First-principles data

## N on O's site in amorphous In-Ga oxide (In:Ga = 1:1), at an O site originally bonded to In at 2.05 Å, In at 2.06 Å, In at 2.09 Å
HISS results
remark: a learned potential made the glass; not checked against measurements, and a related check on crystals missed; a single hole may be bound too weakly; one site in one model
donor ionization energy (+/0): 0.98 eV
trap depth E<sub>c</sub> − E<sub>t</sub> (0/-): 0.62 eV
trap level E<sub>t</sub> − E<sub>v</sub> (+/0): 2.52 eV
acceptor ionization energy (0/-): 2.88 eV

## O interstitial in low-density amorphous InGaZnO<sub>4</sub> (4.75 g/cm³), at a site where it rests at charge 0 as a peroxide ion, with O bonded to Ga at 1.91 Å, Zn at 2.03 Å, and O bonded to Ga at 1.89 Å, Zn at 2.20 Å
HISS results
remark: a learned potential made the glass; not checked against measurements, and a related check on crystals missed; one site in one model
trap depth E<sub>c</sub> − E<sub>t</sub> (0/2-): 1.31 eV
trap level E<sub>t</sub> − E<sub>v</sub> (0/2-): 2.30 eV